DFT results

Task: estimate the rev-vdW-DF2 result for Pb4SSe2Te (space group Pm).
Answer: cell volume per atom 30.4 Å³/atom